First-principles data

Calculations on Al2GeS (space group I-42d) (at p = 4 GPa) with r2SCAN yield a shear modulus (Hill average) of 38.74 GPa, a Young's modulus (Hill average) of 101.0 GPa, an elastic constant C11 of 114.4 GPa, an elastic constant C12 of 74.09 GPa and an elastic constant C13 of 67.09 GPa. With PET-OMat-S (machine-learned potential), we obtain for Zn2CrAl3O8 (space group R-3m) a shear modulus (Hill average) of 98.21 GPa, a Young's modulus (Hill average) of 250.2 GPa, an elastic constant C11 of 327.5 GPa, an elastic constant C12 of 114.7 GPa, an elastic constant C13 of 101.3 GPa and an elastic constant C33 of 372.1 GPa. Calculations on Ni6PtPd (space group Fm-3m) with EAM (force field) yield a shear modulus (Hill average) of 68.75 GPa, a Young's modulus (Hill average) of 184.5 GPa, an elastic constant C11 of 246.5 GPa, an elastic constant C12 of 168.8 GPa, an elastic constant C44 of 100.7 GPa and a Poisson's ratio (Hill average) of 0.342. With GFN1-xTB (tight binding), we obtain for GaAl5P5As (space group P3m1) a shear modulus (Hill average) of 36.16 GPa, a Young's modulus (Hill average) of 91.98 GPa, an elastic constant C11 of 122.6 GPa, an elastic constant C12 of 43.71 GPa, an elastic constant C13 of 35.51 GPa and an elastic constant C33 of 130.4 GPa.